Calculated properties

- a single Ti adatom on Rh(110): PBEsol (remark: the adatom is metastable, as it's lower once it enters or rearranges the surface) shortest distance to an Rh atom at the most stable adsorption site 2.38 Å, zad − z_top(clean) at the lowest-energy site 1.13 Å, Bader charge at the lowest-energy site 1.20 e, absolute Hirshfeld spin moment of the adatom at its most stable site 0.00 μB